PBE+D3 gives ordered InSe₀.₇₅S₀.₂₅ [P6̄m2] (remark: doubtful: it includes the strain energy of another functional's geometry) a formation energy of -0.54 eV/atom. DFT-LDA predicts that ZnCdGe₂O₆ [R3] has a formation energy of -1.83 eV/atom. PET-OMat-S (machine-learned potential) predicts that ordered Cd₀.₈₇₅Hg₀.₁₂₅Se [P3m1] has a formation energy of -0.57 eV/atom. vdW-DF2 gives NbP [I4₁md] (remark: doubtful: it includes the strain energy of another functional's geometry) a formation energy of -0.76 eV/atom.